First-principles data

1. Co<sub>3</sub>SeS (space group R3): DFT (r2SCAN) volume per atom 15.2 Å^3/atom
2. Al<sub>11</sub>Rb<sub>3</sub>O<sub>18</sub> (space group P-3m1): r2SCAN+rVV10 formation energy -3.12 eV per atom